| Compound | Space group | Case | Method | Remark | Result |
|---|---|---|---|---|---|
| NbNi₂Zn₃ | #123 | (101) face, slab thickness = 10.9 Å | DFT (LDA) | - | WF 4.38 eV |
| Au₃CuMg₄ | #166 | Ga on the Au site (Ga_Au) (14-fold site), substituted fraction x = 1/12 | PET-OMat-S (machine-learned potential) | - | substitution energy 0.93 eV |
| AlGaIn₂Sb₄ | #115 | Zn on the Ga site (Zn_Ga), substituted fraction x = 1/4 | DFT (LDA) | doubtful: it includes the strain energy of another functional's geometry | substitution energy 0.45 eV |
| AuIn₂Pd | #123 | (110) face, slab thickness = 4.7 Å | DFT (LDA) | doubtful: the k-mesh, or the interpolation on it, may be too coarse | WF 4.64 eV |
| AsGa₂In₄Sb₅ | #156 | neutral In vacancy (V_In) (site 3 of 4), vs. pure elements, 36 atoms/cell | PET-OMat-S (machine-learned potential) | - | E_f 1.77 eV |
| Zr2Sn | Pnma | (001) surface, 13.7 Å film | DFT-r2SCAN | - | average distance from each atom to its closest neighbor 2.976 Å; slab thickness between the outermost nuclei 12.27 Å; minimum distance between any two atoms 2.895 Å |
| Mg₅O₆Zn | #115 | - | DFT-PBEsol | - | ΔHf -2.42 eV atom⁻¹ |
| AgAu₆ | #123 | Ni on the Ag site (Ni_Ag), substituted fraction x = 1/4 | DFT-HSE06 | - | N(E) within ~0.4 eV of EF 0.230 states/eV per atom |